Calculated properties

A neutral vacancy on the titanium sublattice (VTi) (site 6 of 6) in Ti6PtNiSi8 (space group Pm, #6) (calculated in a cell of 32 atoms) was studied in optB86b-vdW, where its N(E) within ~0.4 eV of E_F equals 0.601 states/eV per atom.